Calculated properties

Within hybrid DFT (HSE06), FePt2Ni intermetallic (P4/mmm) is found to have a density of states within about 0.4 eV of the Fermi energy of 0.315 states/eV per atom, a spin polarization ratio near the Fermi energy of -47.05 % and a maximum local spin moment of 3.743 μ_B.

Within DFT (r2SCAN), a nitrogen-for-selenium substitution (N(Se)) in Zr3Zn4Se (zirconium zinc selenide) (I4/mcm) (1 in 4) is found to have a density of states within about 0.4 eV of the Fermi energy of 0.454 states/eV per atom.

Within DFT (r2SCAN), a neutral silver-on-aluminum antisite (Ag(Al)) (next to 5 Ag, 6 Al and 1 Cu) in Ag3Cu2Al5 intermetallic (Cm) (30-atom cell) is found to have a density of states within about 0.4 eV of the Fermi energy of 0.227 states/eV per atom.

Mo5Ge3 (molybdenum germanide) (C2/c) was studied in DFT (LDA), where its density of states within about 0.4 eV of the Fermi energy equals 0.689 states/eV per atom.

Sr2AgPd3Al4 (P-4m2) was studied in DFT (PBEsol), where its density of states within about 0.4 eV of the Fermi energy equals 0.523 states/eV per atom.

Pd2SnSe3 (palladium tin selenide) (P-3) was studied in optB88-vdW, where its density of states within about 0.4 eV of the Fermi energy equals 0.501 states/eV per atom.

A hafnium-for-niobium substitution (Hf(Nb)) in NbMo3 intermetallic (P4/mmm) (1 in 8) was studied in HISS, where its density of states within about 0.4 eV of the Fermi energy equals 0.396 states/eV per atom.

Within r2SCAN+rVV10, Al substituting for Co in CoNi3Ge2Si2 (Amm2) (1 in 4) is found to have a density of states within about 0.4 eV of the Fermi energy of 0.307 states/eV per atom.

Within vdW-DF-cx, SrMg9Pd3 intermetallic (P-1) is found to have a density of states within about 0.4 eV of the Fermi energy of 0.441 states/eV per atom.

Sr7In3O2 (strontium indium oxide) (P2/m) was studied in DFT (r2SCAN), where its density of states within about 0.4 eV of the Fermi energy equals 0.417 states/eV per atom.

A neutral Ti vacancy in Ti6PdAu (Pm-3) (32-atom cell) was studied in hybrid DFT (HSE06), where its density of states within about 0.4 eV of the Fermi energy equals 0.794 states/eV per atom.

NbTi4C3N2 (R-3m) was studied in DFT (PBEsol), where its density of states within about 0.4 eV of the Fermi energy equals 0.307 states/eV per atom.

A molybdenum-for-palladium substitution (Mo(Pd)) (site 1 of 4) in keithconnite (Pd20Te7) (1 in 20) was studied in TM, where its density of states within about 0.4 eV of the Fermi energy equals 0.525 states/eV per atom.

Al substituting for Ni in WCoNi2 (I4/mmm) (1 in 18) was studied in DFT (r2SCAN), where its density of states within about 0.4 eV of the Fermi energy equals 0.738 states/eV per atom.

Within DFT (LDA), a neutral As vacancy in Mn2PAs (Pmn21) (32-atom cell) is found to have a density of states within about 0.4 eV of the Fermi energy of 0.617 states/eV per atom, a spin polarization ratio near the Fermi energy of -32.66 %, a total spin moment ms of the cell of 27.83 μ_B and a maximum local spin moment of 2.765 μ_B.

Within hybrid DFT (HSE06), the neutral silver self-interstitial (Ag(i)) in SrAgIn2Sn intermetallic (I4mm) (25-atom cell) is found to have a density of states within about 0.4 eV of the Fermi energy of 0.219 states/eV per atom.

Co substituting for Cr in CrIr7 (Fm-3m) (1 in 4) was studied in r2SCAN+rVV10, where its density of states within about 0.4 eV of the Fermi energy equals 0.798 states/eV per atom, its spin polarization ratio near the Fermi energy equals 13.24 % and its maximum local spin moment equals 2.465 μ_B.

A neutral vacant gallium site (Vac(Ga)) in Ta6GaSb (tantalum gallium antimonide) (Pm-3) (32-atom cell) was studied in hybrid DFT (HSE06), where its density of states within about 0.4 eV of the Fermi energy equals 0.797 states/eV per atom.

A neutral silicon-on-selenium antisite (Si(Se)) (site 2 of 2) in Sc4SiSe3 (I4/mmm) (32-atom cell) was studied in optB88-vdW, where its density of states within about 0.4 eV of the Fermi energy equals 0.372 states/eV per atom.

Within MS-PBEl, a zinc-for-niobium substitution (Zn(Nb)) in WC-type niobium nitride (25% Zn) is found to have a density of states within about 0.4 eV of the Fermi energy of 0.432 states/eV per atom.

Ba4Au5Ge3 (barium gold germanide) (Cm) was studied in DFT (r2SCAN), where its density of states within about 0.4 eV of the Fermi energy equals 0.349 states/eV per atom.

A neutral indium-on-palladium antisite (In(Pd)) (site 1 of 2) in CaPd6In6 intermetallic (C2/m) (26-atom cell) was studied in DFT (r2SCAN), where its density of states within about 0.4 eV of the Fermi energy equals 0.418 states/eV per atom.

A platinum-for-iridium substitution (Pt(Ir)) in Ca2La2Ir intermetallic (P2/m) (1 in 6) was studied in DFT (PBEsol), where its density of states within about 0.4 eV of the Fermi energy equals 0.993 states/eV per atom.

A neutral niobium-on-tantalum antisite (Nb(Ta)) in Ti2TaNbC4 (titanium tantalum niobium carbide) (Pmmm) (32-atom cell) was studied in OFR2, where its density of states within about 0.4 eV of the Fermi energy equals 0.287 states/eV per atom.

Within rev-vdW-DF2, WCo2Ni intermetallic (I4/mmm) is found to have a density of states within about 0.4 eV of the Fermi energy of 1.168 states/eV per atom.

Within DFT (PBEsol), a neutral Al vacancy in Mg4Au5Al (P4/mmm) (40-atom cell) is found to have a density of states within about 0.4 eV of the Fermi energy of 0.271 states/eV per atom.

Within WC, InSb-IV (Cmcm) is found to have a density of states within about 0.4 eV of the Fermi energy of 0.352 states/eV per atom.

Within WC, Hf2NiAl3 intermetallic (R-3m) is found to have a density of states within about 0.4 eV of the Fermi energy of 0.802 states/eV per atom.

A scandium-for-manganese substitution (Sc(Mn)) in manganese aluminum (MnAl) (P4/mmm) (1 in 16) was studied in DFT (PBEsol), where its density of states within about 0.4 eV of the Fermi energy equals 0.629 states/eV per atom, its spin polarization ratio near the Fermi energy equals -33.35 %, its total spin moment ms of the cell equals 33.24 μ_B and its maximum local spin moment equals 2.547 μ_B.

Al substituting for Pd in PdSe2 (Pa-3) (1 in 8) was studied in DFT (LDA), where its density of states within about 0.4 eV of the Fermi energy equals 0.570 states/eV per atom.

Within hybrid DFT (HSE06), Nb substituting for Zr (site 2 of 2) in HfZr4N5 (I4/mmm) (25% Nb) (remark: doubtful: the average over energy may be far from the value at the Fermi level itself, and can even change the other way) is found to have a density of states within about 0.4 eV of the Fermi energy of 0.258 states/eV per atom.

A neutral sulfur-on-aluminum antisite (S(Al)) in Zr3AlS (zirconium aluminum sulfide) (Cmcm) (30-atom cell) was studied in DFT (PBEsol), where its density of states within about 0.4 eV of the Fermi energy equals 0.646 states/eV per atom.